According to DFT (r2SCAN), the (001) Au2Ni4Si7 surface [C2/m, #12] (22.4 Å slab) has a work function φ of 4.93 eV.
At the DFT (PBEsol) level, the (010) AlGa2Sr surface [Pnma, #62] (10.4 Å slab) shows a work function φ of 3.70 eV.